Computed values

| crystal | symmetry | system | theory | remark | ΔE_sub [eV] |
|---|---|---|---|---|---|
| monoclinic Pt₃Au | C2/m | Ag_Au, site fraction 1/9 | PET-OMat-S (machine-learned potential) | - | -0.17 |
| β-PbO2 | P42/mnm | Br substituting for O, 1 in 16 | LAK | doubtful: it includes the strain energy of another functional's geometry | 1.63 |
| β-CoGa | - | Sn_Ga, site fraction 1/16 | DFT (LDA) | doubtful: it includes the strain energy of another functional's geometry | 1.38 |
| rhombohedral IrNi | R3̄m | Cu_Ni, site fraction 1/16 | r2SCAN+rVV10 | - | 0.17 |